DFT results

Compound & Symmetry & System & Method & Remark & Result \\
\hline
amorphous Co65Al35 (a-Co65Al35) & - & melt-quenched, begun with parallel moments & PBEsol & one sample is partly crystalline; a learned potential made the glass & density d 6.87 g/cm3 \\
amorphous InGaZnO4 cooled from the melt at 3 K/ps & - & In atom (with a share of the trapped electrons; neighbours O at 2.14, 2.18 and 2.29 Å; nearest metal In at 2.84 Å; 3.81 Å from the defect) at an O vacancy holding one H (charge -1; as H on metal; the missing O was bonded to 1 In, 1 Ga and 2 Zn; nearest metals Zn at 1.6 Å, Zn at 1.9 Å, Ga at 2.2 Å, In at 2.6 Å and Ga at 3.0 Å) & HSE06 on r²SCAN geometries & such values missed their lab check, which had only other elements; a learned potential made the glass; metals trap two of the electrons, and in HSE06 such forms are almost never as stable as charge +1 & QCC C_Q for In-115 -340 MHz; ηQ 0.71 \\
non-crystalline In–Ga–Zn oxide with [In]:[Ga]:[Zn] = 3:1:1 & - & Zn atom (bonded to 4 O; 2.64 Å from the defect) at an O vacancy (charge 0; the missing O was bonded to 1 In and 2 Ga; nearest metals Ga at 1.6 Å, In at 1.7 Å, Ga at 2.4 Å, Zn at 2.6 Å and In at 3.4 Å) & r2SCAN & such values missed their lab check; a learned potential made the glass & ⁶⁷Zn quadrupolar coupling constant C_Q -14.9 MHz; ηQ 0.79 \\
OH* on CH2CHCH2-precovered Mo(110), 2.7 CH2CHCH2 nm⁻² & - & periodic surface cell of 1.12 square nanometres & rev-vdW-DF2 & - & nearest surface Mo distance from adsorbate O 2.14 Å; d(O–H) in the adsorbate 0.97 Å \\
3C-SiC (F-43m) with Bi on 1.56% of the Si sites (7.6×10²⁰ cm⁻³) & - & periodic array of neutral dopants, at the undoped r2SCAN lattice, no spin-orbit coupling & TASK on r²SCAN geometries & the same calculation in HSE06 missed its lab check & calculated ΔEg on doping (host-like band edges) -0.003 eV \\
the rock-salt TiN(001) / fcc Ir(111) junction & - & listed from the bottom up, matched at 11:16 surface cells, strained by up to 1.8%, each crystal's close-packed rows turned from the last one's by 4° & LAK + Landauer transport & the same calculation in r2SCAN missed its lab check on sharp joins of pure metals; an idealized interface; a lower structure may exist & Sharvin-corrected specific resistance 3.43 fΩ m²; mean electron reflectivity (incidence from the lower TiN) 78.6 %; 1 − T̄ for electrons incident from the upper Ir (T̄ = mean transmission probability) 87.2 %; Landauer G/A 0.2418 ×10¹⁵ S/m² \\
TiSi2 & Fddd & interstitial Ge & PBEsol on r²SCAN geometries & not checked against measurements; it pushes an atom of Si off its site & Ge defect formation energy (reference: elemental bulk Ge) 2.65 eV \\
a-Si3N4 with an areal density of 4.3 per nm² for NH2 and 4.3 per nm² for NH & - & inhibitor layer of dichlorodimethylsilane (bound by SiMe2Cl2 + H* → SiC2H6Cl* + HCl), 1.16 nm² periodic slab model & optB88-vdW//r²SCAN+rVV10 & r2SCAN+rVV10 missed its lab check on layers' densities and losses; one patch of a glass that a learned potential made; the slab has a lower form & saturation density of molecules, until sites are exhausted or further molecules bind over 0.5 eV more weakly than the first 2.6 molecules per nm² \\
the gas-phase dissociative electron attachment e⁻ + Hf(MeCp)2Me → Hf(MeCp)Me⁻ + MeCp & - & - & r²SCAN-D4//ωB97X-D3(BJ) & not checked against measurements & thermochemical onset at 0 K 4.16 eV \\
Si-Si bond cleavage in Si(SiH3)2(OH)-SiH3 (a cluster model of silicon) by HF in aqueous solution & - & 1 M etchant, 6 more waters treated explicitly, associative channel & PBE0-D3(BJ)/SMD//B3LYP-D4 & this method missed its lab check; in ωB97M-V/SMD it lies below a neighboring minimum, so is no barrier from that side & ΔG(separated reactants → H-transfer TS3) at 25 °C 83.7 kJ mol⁻¹ \\
a stack of MoS2, MoS2 and WS2 (bottom to top) in AbA CaC AcA stacking & - & sites lettered from the bottom, anions in capitals, strained to a common lattice & rev-vdW-DF2 & not checked against measurements & lattice constant a 3.166 Å; binding energy per pair of adjacent layers 22.71 meV/Å²; electrostatic potential offset between vacuum plateaus (top minus bottom) 98.5 mV; vertical electric polarisation P_2D (upwards taken as positive) 0.872 pC/m \\
cyclo-[C(CHC)CHCHCHCH] on Al-terminated RuAl(100) & - & - & rev-vdW-DF2 & this method missed its lab check & reaction energy of formation from gaseous CH4 and gaseous H2 8.18 eV \\